First-principles data

- near-interface dangling-bond defect on a Si atom bonded to three C atoms, in SiO2 on the polar (0001)/(000-1) surfaces of 4H-SiC, 0.8 Å into the 4H-SiC from interface 1, the Si face, (0001), of 4H-SiC against SiO2, total charge 0, reaction: Si• + H2S → Si-SH + H: LC-ωPBE (remark: one path at one site in one model; more than one step, with one saddle converged; not checked against measurements) forward barrier 1.71 eV, reverse barrier 0.15 eV
- •Si≡Si3 defect near the SiO2/Si(001) interface in model 3, 0.8 Å into the Si from interface 2, total charge 0, reaction: Si• + HF → Si-F + H: LC-ωPBE (remark: one path at one site in one model; the released atom ends up bonded, not free; not checked against measurements) forward barrier 1.30 eV
- dangling bond of O3≡Si• type near the SiO2/Si0.75Ge0.25(110) interface (Si0.75Ge0.25 strained to Si), 4.3 Å into the amorphous SiO2 from interface 2, total charge 0, reaction: Si-H + HF → Si-F + H2: DFT-r2SCAN (remark: one path at one site in one model; not checked against measurements) forward barrier 1.57 eV
- Si_2O≡Si dangling bond near the Si(001)/HfSiO4 interface, 0.7 Å into the Si from interface 1, the upper (001) face of Si against HfSiO4, total charge 0, reaction: Si• + HF → Si-F + H: LC-ωPBE (remark: one path at one site in one model; the released atom ends up bonded, not free; not checked against measurements) forward barrier 1.38 eV, reverse barrier 2.26 eV, reaction energy (final less initial state) -0.88 eV
- an O vacancy near the interface of monoclinic HfO2(001) on amorphous SiO2, 2.2 Å into the amorphous SiO2 from interface 1, total charge 0, reaction: among the atoms of Si-Si + NH3, a step that breaks Si-Si and N-H and forms Hf-O, Hf-N, Hf-O, Si-O and Si-H: RPBE (remark: one path at one site in one model; a more direct path may be much lower; not checked against measurements) forward barrier 0.87 eV, reverse barrier 2.51 eV